First-principles data

r2SCAN+rVV10 predicts that the Ni2In3(10-10) (P-3m1)/Pd3Te2(010) (Cmcm) interface has a shortest distance across the interface of 2.52 Å and an interfacial contact potential of -0.421 eV.
r2SCAN+rVV10 predicts that the VIr3(100) (Pm-3m)/Sb2S3(100) (Pnma) interface has a shortest distance across the interface of 2.33 Å and an interfacial dipole of 0.220 eV.